Computed values

With hybrid DFT (HSE06), we obtain for Si on O's site in beta-Ga2O3 (C2/m) (threefold (two tetrahedral Ga neighbors) O site, neutral, Si relaxed off the site) a shortest Si–O distance among the neighbors of Si and of its initial site of 1.78 Å, a k<sub>stretch</sub>(Si–O) for the O closest to Si among those adjacent to it or to its initial site of 11.8 eV/Å², a silicon–gallium separation (3 closest Ga atoms neighbouring Si or its initial position) of 2.22 Å and a Si–Ga bond-stretching force constant k (3 closest Ga among the neighbours of Si and of its original site) of 14.7 eV/Å².